Computed values

| Formula | System | Method | Remark | Result |
|---|---|---|---|---|
| H* + TaI2* → HI* + TaI* on Si-terminated TaSi2(10-12) | - | optB88-vdW//rev-vdW-DF2 | this method puts whole depositions too far uphill; the surface itself rearranges | reaction energy with each species adsorbed separately 1.53 eV |
| surface reaction Ta(NH)Br2(a) → Ta(NH)Br(a) + Br(a) on the N termination of ε-TaN(10-11) | - | rev-vdW-DF2 | this method puts whole depositions too far uphill | reaction energy with each species adsorbed separately -0.14 eV |
| the reaction MoOBr4* → MoBr4* + O* on Mo(321) | - | RPBE//rev-vdW-DF2 | this method puts whole depositions too far uphill | reaction energy with each species adsorbed separately -1.43 eV |
| TiI2* dissociation into TiI* and I* on the Si-terminated C49-TiSi2(021) surface (a < c < b) | - | rev-vdW-DF2 | this method puts whole depositions too far uphill | reaction energy with each species adsorbed separately -0.17 eV |
| non-crystalline InGaZnO4 | reaction Ga-O + HF → Ga-F + H-O of one molecule with one Ga-O bond, one typical scissile bond of 1.9 Å, first coordination shell of the attacked Ga: 5 O, of the leaving O: 1 Ga, 3 In at 95°, 97° and 134° from the bond | r²SCAN on r²SCAN+rVV10 geometries | the same calculation in r2SCAN+rVV10 missed its lab check on reaction energies; a learned potential made the glass; other bonds change too; the search is unsure in glasses with a metal; the molecule falls apart with no barrier; the attacked bond doesn't fully break | E(product) − E(empty glass) − E(free molecule) 0.08 eV |
| reaction Ni(CH3CH(CH2)NC(CH3)NCH(CH3)CH3)(iPr-amd)* → Ni(iPr-amd)* + CH3CH(CH2)NC(CH3)NCH(CH3)CH3* on Al/Ni-terminated NiAl(110) | iPr-amd: N,N'-diisopropylacetamidinate | rev-vdW-DF2 | this method puts whole depositions too far uphill | reaction energy with each species adsorbed separately -0.16 eV |
| reaction Ru(dmbd)(CO)3* → Ru(CH3C(CH)C(CH2)CH3)(CO)3* + H* on Ru(10-15) | dmbd: 2,3-dimethylbutadiene | RPBE//rev-vdW-DF2 | this method puts whole depositions too far uphill | reaction energy with each species adsorbed separately -1.38 eV |
| bare α-Al2O3(0001) | etch step (*F)2(*O)3AlF → the surface without it + AlF3(g) (AlF3 leaving; once the site has reacted with 3 HF), 1.37 nm² cell | r²SCAN+rVV10 | not checked against measurements; other bonds change too | energy change of reaction through to fully separated products 6.06 eV; product desorption energy 4.77 eV |
| reaction Al(C2H5)3* + CuCl* → Al(C2H5)3Cl* + Cu* on the Al-terminated θ-CuAl2(001) surface | - | RPBE//rev-vdW-DF2 | this method puts whole depositions too far uphill; the surface itself rearranges | reaction energy with each species adsorbed separately -0.02 eV |
| the reaction Ir(cod)(Cp)* → Ir(Cp)* + cod* on Ir(211) | cod: 1,5-cyclooctadiene | RPBE//rev-vdW-DF2 | this method puts whole depositions too far uphill | reaction energy with each species adsorbed separately -3.14 eV |
| the reaction CH3C(CH3)NCH* → CH3C(CH3)NC* + H* on Ni/Si-terminated NiSi(111) | - | rev-vdW-DF2 | not checked against measurements | reaction energy with each species adsorbed separately 0.12 eV |
| non-crystalline Hf2Si2O5N2 | reaction Hf-N + HF → Hf-F + H-N of one molecule with one Hf-N bond, lowest identified by screening such bonds | PBE0-D3(BJ) on r²SCAN+rVV10 geometries | the same calculation in r2SCAN+rVV10 missed its lab check on reaction energies; a learned potential made the glass; the search is unsure in glasses with a metal; the attacked bond doesn't fully break | E(product) − E(empty glass) − E(free molecule) -1.95 eV |
| dissociation step *CCHCHCCHC(C)O → *CCHCHCCHCO + *C on the (211) facet of Rh | - | r²SCAN+rVV10//rev-vdW-DF2 | not checked against measurements; the slab's lower magnetic state isn't used | reaction energy with each species adsorbed separately -0.80 eV |
| SiClI2* → SiI2* + Cl* on the Si-terminated Mo3Si(110) surface | - | rev-vdW-DF2 | not checked against measurements | reaction energy with each species adsorbed separately 0.20 eV |
| β-Si3N4(0001) with surface group densities of 6.0 nm⁻² (OH) and 6.0 nm⁻² (NH) | reaction O-H* + Ru(dmbd)(CO)3 → O-Ru(CO)3(dmbd·H)* (Ru(dmbd)(CO)3 = tricarbonyl(2,3-dimethylbutadiene)ruthenium), surface cell area 1.50 nm² | optB88-vdW//r²SCAN+rVV10 | not checked against measurements; the slab has a lower form | final-state energy with products adsorbed, relative to reactants at infinite separation -0.62 eV |
| reaction W((CH3)3CN)2(N(CH3)2)* → W((CH3)3CN)2* + N(CH3)2* on Si-terminated tetragonal WSi2(112) | - | rev-vdW-DF2 | this method puts whole depositions too far uphill | reaction energy with each species adsorbed separately -0.60 eV |
| the reaction Ti(N(CH3)2)4* → Ti(N(CH3)2)3* + N(CH3)2* on Si-terminated TiSi(210) (axes b < c < a) | - | optB88-vdW//rev-vdW-DF2 | this method puts whole depositions too far uphill | reaction energy with each species adsorbed separately -0.81 eV |
| dissociation of adsorbed SiCl2SiCl3 into adsorbed SiCl3 and SiCl2 on the Si-terminated (112) surface of tetragonal MoSi2 | - | RPBE//rev-vdW-DF2 | not checked against measurements | reaction energy with each species adsorbed separately -0.37 eV |
| SiF3CH3* → SiF2CH3* + F* on the Si-terminated NiSi2(111) surface | - | rev-vdW-DF2 | not checked against measurements | reaction energy with each species adsorbed separately -0.40 eV |
| otherwise H-terminated GaN(0001) slab with its in-plane lattice constants strained by −3.0% | reaction CH3* + H* → CH4(g) (recombinative desorption) at two neighbouring top atoms (Ga-CH3 and Ga-H), θ_H = 0.75 ML, cell area 0.99 nm² | r²SCAN+rVV10 | not checked against measurements | net reaction energy to the desorbed, separated products 2.10 eV; E_rxn, adsorbed final state, no desorption 2.14 eV; desorption energy of the gaseous product -0.04 eV |
| bond cleavage in MoNF4* yielding MoNF3* and F* on the Mo/N-terminated (001) facet of β-phase Mo2N | - | rev-vdW-DF2 | this method puts whole depositions too far uphill | reaction energy with each species adsorbed separately -0.57 eV |
| wurtzite-structure (B4) CoO(0001) with 5.7 bridging OH per nm², standing in for the native oxide of cobalt | reaction MoCl5 → MoCl4* + Cl* at a full inhibitor layer of acetic acid (bound by AcOH + OH* → C2H3O2* + H2O; 5.7 per nm²), surface cell area 1.40 nm² | optB88-vdW//r²SCAN+rVV10 | not checked against measurements; a surface atom is drawn up, over an unknown barrier; this method nearly closes the oxide's gap | final-state energy with products adsorbed, relative to reactants at infinite separation -0.89 eV |
| the reaction CHC(CF2)O* → CHC(CF)O* + F* on Cu(111) | - | rev-vdW-DF2 | not checked against measurements | reaction energy with each species adsorbed separately -0.01 eV |
| Cl–H bond scission in HCl* to give Cl* and H* on CsCl-structured RuSi(110) with mixed Ru/Si termination | - | rev-vdW-DF2 | not checked against measurements | reaction energy with each species adsorbed separately -0.74 eV |
| the reaction CH2OH* → CH2* + OH* on Si/Ti-terminated Ti5Si3(0001) | - | RPBE//rev-vdW-DF2 | not checked against measurements; its magnetic state may differ from rev-vdW-DF2's; the program warned about an electronic state | reaction energy with each species adsorbed separately -1.81 eV |
| HN(CH3)2* → CH3NHCH2* + H* on Al/Co-terminated CoAl(110) | - | RPBE//rev-vdW-DF2 | not checked against measurements | reaction energy with each species adsorbed separately -0.14 eV |
| the reaction Al(CH3CH(CH2)CH3)2* + RuCl4* → Al(CH3CH(CH2)CH3)2Cl* + RuCl3* on Al-terminated RuAl(100) | - | rev-vdW-DF2 | this method puts whole depositions too far uphill; a bond is so stretched that an adsorbate may be little more than its pieces | reaction energy with each species adsorbed separately -0.70 eV |
| otherwise H-terminated Si(001)-(2×1) with nonrebonded SB steps | reaction Cl* + H* → HCl(g) (recombinative desorption) at two neighbouring atoms of a step's edge (Si-Cl and Ge-H), 4.73 nm² supercell | HSE06-D3(BJ)//r²SCAN+rVV10 | not checked against measurements; a state with two lone dangling bonds may have a lower, spin-polarized form; its electronic state is in doubt | net reaction energy to the desorbed, separated products 2.86 eV |
| Si(001)-(2×1):H surface with SB steps of the rebonded type, bare only at the reaction site | reaction GeCl2(g) → GeCl2* (addition to dangling bonds; the Ge atom bridges the two sites) at the two atoms of the upper terrace's last dimer (bare Si and bare Si), 4.73 nm² supercell | r²SCAN+rVV10 | not checked against measurements | reaction energy relative to the separated reactants -1.91 eV |
| SiHCl3_ad → SiCl3_ad + H_ad on PtSi (011) (Si-terminated, axes b < a < c) | - | rev-vdW-DF2 | not checked against measurements | reaction energy with each species adsorbed separately -1.34 eV |
| clean (110) surface of tungsten | reaction AlMe2(OiPr) → AlC4H10O* + CH3* (AlMe2(OiPr) = isopropoxodimethylaluminium) at a full inhibitor layer of bis(dimethylamino)dimethylsilane (bound by SiMe2(NMe2)2 → SiC4H12N* + C2H6N*; 1.3 per nm²), surface cell area 1.48 nm² | rev-vdW-DF2//r²SCAN+rVV10 | not checked against measurements | final-state energy with products adsorbed, relative to reactants at infinite separation -0.80 eV |
| methylated a-SiO2 (SiOCH model) with 2.8 Si-CH3 and 1.4 OH per nm² | reaction OH* + imidazole → N2C3H3* + H2O, surface cell area 1.45 nm² | r²SCAN+rVV10 | not checked against measurements; one patch of a glass that a learned potential made; the slab may have a lower form | final-state energy with products adsorbed, relative to reactants at infinite separation -0.09 eV; ΔE, separated reactants → separated products 0.43 eV; desorption energy of the gaseous by-product 0.52 eV |